ZnInGaO4 (space group R3m, #160) by r²SCAN => mean linear CTE at 300 K 6.0 ppm/K, mean αL (300–1000 K) 7.4 ppm/K, direction-averaged linear thermal expansivity at 300 K from a full quasi-harmonic calculation 6.1 ppm/K, average Gruneisen parameter at 300 K 1.14, isochoric temperature derivative of pressure at 300 K 3.2 MPa/K, relative volume increase due to zero-point motion 0.71 % of volume
Sr2CdUO6 (space group P21/c, #14) by r²SCAN => average frequency weighted by the Sr partial VDOS 130 cm⁻¹, average frequency weighted by the Cd partial VDOS 133 cm⁻¹, average frequency weighted by the U partial VDOS 170 cm⁻¹, average frequency weighted by the O partial VDOS 353 cm⁻¹
Lu7YO12 (space group I212121) by r²SCAN => mean onsite force constant of the lutetium atoms 258 N/m, mean onsite force constant of the yttrium atoms 268 N/m, mean onsite force constant of the oxygen atoms 180 N/m
AgZnCr4Se8 (space group F-43m, #216) by r²SCAN => lattice vibrational free energy at 50 K 30 meV/atom, lattice vibrational free energy at 100 K 26 meV/atom, lattice vibrational free energy at 200 K 7 meV/atom, lattice vibrational free energy at 298 K -23 meV/atom, lattice vibrational free energy at 600 K -158 meV/atom, lattice vibrational free energy at 1000 K -397 meV/atom
La2ZrS5 (space group Pnma, #62) by r²SCAN => pressure shift rate of the highest-frequency vibrational mode 4.1 cm-1/GPa, Grüneisen parameter γi of the highest-wavenumber mode 0.93, lowest mode Grüneisen constant from 50 cm-1 upwards 0.2, bulk modulus 75 GPa
Ba2Cu2Te2S (space group C2/m, #12) by r2SCAN+rVV10 => rms vibrational amplitude of Ba in the a direction at 298 K 0.113 Å, rms displacement u_rms of Ba along [010] at T = 298 K 0.105 Å, rms thermal displacement of Ba atoms parallel to c at 298 K 0.106 Å, rms vibrational amplitude of Cu in the a direction at 298 K 0.157 Å, rms displacement u_rms of Cu along [010] at T = 298 K 0.175 Å, rms thermal displacement of Cu atoms parallel to c at 298 K 0.164 Å
La2Ni2O5 (space group C2/c), at 300 K by r2SCAN+U => κph 2.9 W/m·K, isotopically pure κph 2.9 W/m·K, polycrystalline lattice thermal conductivity (100 nm grain size) 2.3 W/m·K, lattice thermal diffusivity 1.1 mm²/s, CV/V 2.67 MJ/(m³ K), anharmonic linewidth/frequency (heat-capacity-weighted, %) 3.8
Cr3B4 (space group Immm) by r²SCAN (remark: without LO-TO splitting) => highest-frequency Γ mode without LO–TO splitting 928 cm⁻¹
Co2P2O7 (space group P21/c, #14) by r2SCAN+U => one-dimensional r.m.s. amplitude of vibration of cobalt atoms at 0 K 0.044 Å, one-dimensional r.m.s. amplitude of vibration of phosphorus atoms at 0 K 0.039 Å, one-dimensional r.m.s. amplitude of vibration of oxygen atoms at 0 K 0.059 Å
YInTeSe (space group R3m) by r2SCAN+rVV10 => rms thermal displacement of Se atoms parallel to c at 298 K 0.119 Å, rms thermal displacement of Se atoms normal to the c axis at 298 K 0.108 Å
KZn4SbO7 (space group P63mc) by r²SCAN => rms thermal displacement of O atoms parallel to c at 298 K 0.096 Å, rms thermal displacement of O atoms normal to the c axis at 298 K 0.093 Å
alpha-cristobalite AlPO4 by r²SCAN => gravimetric heat capacity at constant volume (298 K) 0.739 J/(g K)